First-principles data

[rev-vdW-DF2] TaSi3C4 (P3m1): volume per atom = 11 Å³/atom